DFT results

Q: What does r2SCAN with spin–orbit coupling give for YCrTaO6 (space group #163)?
A: The magneto-crystalline anisotropy energy density K_MCA is -0.19 MJ/m³ and the magnetocrystalline anisotropy energy is -0.13 meV per magnetic atom.

Q: What does r2SCAN with spin–orbit coupling give for La2Mg4CoPd (space group #38)?
A: The magneto-crystalline anisotropy energy density K_MCA is 0.051 MJ/m³ and the magnetocrystalline anisotropy energy is 0.061 meV per magnetic atom.

Q: What does r2SCAN with spin–orbit coupling give for FeZn8 (space group #71)?
A: The magneto-crystalline anisotropy energy density K_MCA is 0.12 MJ/m³, the magnetocrystalline anisotropy energy is 0.097 meV per magnetic atom, the magnetocrystalline anisotropy field μ₀H_A is 1.3 T, the magnetic hardness parameter is 1.68 and the theoretical limit of the magnetic energy product (BH)_max is 11 kJ/m³.

Q: What does r2SCAN with spin–orbit coupling give for NbFeIrPt (space group #119)?
A: The magneto-crystalline anisotropy energy density K_MCA is 0.021 MJ/m³ and the magnetocrystalline anisotropy energy is 0.0076 meV per magnetic atom.